When ZrScFe7 in #8 is calculated with PBEsol, the mass density is 7.456 g/cm3, the mean nearest-neighbour distance is 2.490 Å, the lattice parameter along the a axis is 4.771 Å, the unit cell dimension b is 8.221 Å, the unit-cell edge length c is 6.177 Å and the β (conventional cell) is 104.3 deg.

We ran r2SCAN on Hf4MnPd3 in #123 and found that its mass density is 12.97 g/cm3, its mean nearest-neighbour distance is 2.813 Å, its lattice parameter along the a axis is 3.221 Å, its unit-cell edge length c is 13.42 Å and its mean first-shell distance at the Hf site is 2.963 Å.

When WCl3 in #221 is calculated with r2SCAN, the mass density is 4.474 g/cm3, the mean nearest-neighbour distance is 2.379 Å, the lattice parameter along the a axis is 4.758 Å and the ⟨d_NN⟩ (W site, 6-fold coordination) is 2.379 Å.

We ran r2SCAN on Sc4SeO2 in #166 and found that its mass density is 4.417 g/cm3, its mean nearest-neighbour distance is 2.321 Å, its lattice parameter along the a axis is 3.375 Å, its unit-cell edge length c is 33.25 Å and its ⟨d_NN⟩ (O site, 6-fold coordination) is 2.276 Å.

We ran r2SCAN on Y2ScInAs4 in #119 and found that its mass density is 5.612 g/cm3, its mean nearest-neighbour distance is 2.829 Å, its lattice parameter along the a axis is 5.737 Å, its unit-cell edge length c is 11.46 Å and its ⟨d_NN⟩ (As site, 6-fold coordination) is 2.868 Å.

When CaMnWO6 in #149 is calculated with r2SCAN, the mass density is 5.605 g/cm3, the mean nearest-neighbour distance is 1.955 Å, the lattice parameter along the a axis is 5.047 Å, the unit-cell edge length c is 5.034 Å and the ⟨d_NN⟩ (Ca site, 6-fold coordination) is 2.384 Å.

We ran r2SCAN on IrGe in #216 and found that its mass density is 10.69 g/cm3, its mean nearest-neighbour distance is 2.373 Å, its lattice parameter along the a axis is 5.480 Å and its d_min(Ir–any atom) is 2.373 Å.

We ran HSE06+D3 on Al3TeSe2 in C2/m and found that its mass density is 3.638 g/cm3, its mean nearest-neighbour distance is 2.489 Å, its lattice parameter along the a axis is 17.68 Å, its unit cell dimension b is 3.864 Å, its unit-cell edge length c is 10.33 Å and its β (conventional cell) is 108.6 deg.